Simulation summary

formula; symmetry; theory; remark; formation energy [eV atom⁻¹]
ZrNbCN; P4/mmm; DFT (PBE); doubtful: it includes the strain energy of another functional's geometry; -1.02
thortveitite-type In2Ge2O7; #12; DFT (PBE); doubtful: it includes the strain energy of another functional's geometry; -1.57
PbTiSr2O6; #123; MS2; doubtful: it includes the strain energy of another functional's geometry; -2.54
PdReTe4; P-3m1; r2SCAN meta-GGA; doubtful: it includes the strain energy of another functional's geometry; 0.01